Computed values

Calculations on HfTaSi4 in F222 with r²SCAN yield an electronic DOS in a window of about ±0.2 eV centered on the Fermi energy of 0.214 states/eV per atom.
Calculations on Ta5Cr3Al2C6 in #156 (under biaxial strain of +3% in the (0001) plane) with GGA-PBE (remark: doubtful) yield a magnetization M of 0.33 Bohr magnetons per atom.
Calculations on NdNiSn in #62 with GGA-PBE yield an E_form of -0.63 eV atom⁻¹.
With GGA-PBEsol, we obtain for TiNiAl2 in #225 (at 4.5 gigapascals) an atomic volume of 13.3 Å3/atom.
Measurements on Cu (Fm-3m) find a bulk modulus of 140 GPa (fcc). Calculations on Cu in Fm-3m with GGA-PBE yield a B0 of 146 GPa.
With GGA-PBE, we obtain for ZnCNi3 in Pm-3m an E_form of -0.08 eV atom⁻¹.
With GGA-PBEsol, we obtain for Fe3Ir6GeSi2 in #164 a magnetization M of 0.87 Bohr magnetons per atom.
Calculations on ZrV in Cmmm with WC (remark: not the ground state) yield an electronic DOS in a window of about ±0.2 eV centered on the Fermi energy of 1.774 states/eV per atom, an average electron speed at the Fermi level of 3.317 10⁵ m/s, a degree of spin polarisation around EF of -7.74 % and a maximum site-projected spin moment of 0.718 Bohr magnetons.
With GGA-PBEsol, we obtain for Ir2Si in #194 (at 10 gigapascals) an electronic DOS in a window of about ±0.2 eV centered on the Fermi energy of 0.458 states/eV per atom.
With MACE-MPA-0 (machine-learned potential), we obtain for GdYH2O4 in #6 a Voigt–Reuss–Hill shear modulus of 55.02 GPa, a VRH-averaged elastic modulus E of 141.8 GPa, a ν (Hill average) of 0.289, a polycrystalline longitudinal sound velocity of 5.771 km s⁻¹, an aggregate shear-wave velocity VS of 3.146 km s⁻¹ and a Debye temperature from elastic wave velocities of 460.8 K.
Calculations on TaRuRhCo in Pmmm with PET-OMat-S (machine-learned potential) yield an E_form of -0.32 eV atom⁻¹.
Calculations on AgLiO in #194 with LDA yield a calculated density of 6.901 g/cc, an average distance from each atom to its closest neighbor of 2.067 Å, a lattice parameter along the a axis of 3.126 Å, a lattice constant c of 7.437 Å and an Ag-site bond length averaged over the 12 nearest neighbours of 2.591 Å.
With GGA-PBE, we obtain for Sr6N2BiP in Fm-3m a calculated bandgap energy of 0.41 eV.
With SevenNet-l3i5 (machine-learned potential), we obtain for InAgO in Cmme (remark: doubtful: it relaxed to a cell whose proportions differ from the given one's by over 8%) a Voigt–Reuss–Hill shear modulus of 9.05 GPa, a VRH-averaged elastic modulus E of 25.54 GPa and a highest Gamma-point phonon wavenumber of the calculated cell of 430.6 cm⁻¹.
With PET-OMat-S+D3(BJ) (machine-learned potential), we obtain for AsSI in #62 (under biaxial strain of -2% in the (001) plane) an atomic volume of 26.0 Å3/atom.
Calculations on ordered Hf0.5Zr0.5O2 in #115 ([110] axis strained uniaxially by +1%) with HSE06@PBE yield a calculated Eg^dir of 6.319 eV.
Calculations on Nb3WO8 in #10 with GGA-PBE yield an atomic volume of 11.8 Å3/atom.
With GGA-PBE, we obtain for CoPtNi2Si4 in Pm (+1.6% uniaxial strain along [100], other dimensions held) an average distance from each atom to its closest neighbor of 2.323 Å, a shortest bond length from Pt to its first coordination sphere of 2.381 Å and a largest Pt–ligand distance in the first coordination shell of 2.822 Å.
With LDA, we obtain for NiCo2Al2 in #156 an E_form of -0.28 eV atom⁻¹.
In experiments on Ga0.6Al0.4As (alloy, F-43m), the band gap is 1.92 eV (film, 296 K, band-edge photoluminescence peak energy, composition by AES). With LAK, we obtain for ordered Ga0.6Al0.4As in #119 a calculated bandgap energy of 1.64 eV.
Calculations on HfTiC in R3m (+1.5% biaxial strain in the (10-10) plane) with LDA yield an electronic DOS in a window of about ±0.2 eV centered on the Fermi energy of 0.597 states/eV per atom and an average electron speed at the Fermi level of 3.126 10⁵ m/s.
Calculations on BaSrZr2O6 in I-42m with rigid-ion Morse (force field) yield an atomic volume of 14.5 Å3/atom.
Calculations on ordered Si0.5Ge0.5 in #156 with SevenNet-l3i5 (machine-learned potential) yield a Voigt–Reuss–Hill shear modulus of 39.49 GPa, a VRH-averaged elastic modulus E of 101.4 GPa, an elastic stiffness constant C11 of 133.3 GPa, an elastic stiffness constant C12 of 51.31 GPa, an elastic stiffness constant C13 of 49.09 GPa and an elastic stiffness constant C33 of 139.0 GPa.
With GGA-PBE, we obtain for MnFePtNi5 in P4/mmm (-3% biaxial strain in the (100) plane) a magnetization M of 1.21 Bohr magnetons per atom.
With MEAM (force field), we obtain for Mn3FeNi12 in #123 an atomic volume of 11.3 Å3/atom.
With SevenNet-l3i5 (machine-learned potential), we obtain for Ba3Zr2SnO9 in #123 (at 4 gigapascals) an atomic volume of 14.8 Å3/atom.
With HSE06@PBE, we obtain for an atomically thin sheet of SnSe (biaxial strain ε∥ = +1%) a CBM depth below vacuum of 3.31 eV.
With WC, we obtain for Co3Ni4Ag in #10 (same cell size and shape as Co3Ni4Cu) a magnetization M of 0.92 Bohr magnetons per atom.
Calculations on ZnMn5Ir2 in Amm2 with MACE-MPA-0 (machine-learned potential) yield a B0 of 94 GPa.
With LDA, we obtain for Pb3Si in P-4m2 an atomic volume of 33.8 Å3/atom.
With GGA-PBEsol, we obtain for La2Au4GaSb in #166 (under biaxial strain of -1.2% in the (10-10) plane) (remark: doubtful) an electronic DOS in a window of about ±0.2 eV centered on the Fermi energy of 0.414 states/eV per atom.
Calculations on Eu3FeO in #221 (-3% (110) biaxial strain, out-of-plane dimension fixed) with GGA-PBE yield a magnetization M of 4.70 Bohr magnetons per atom.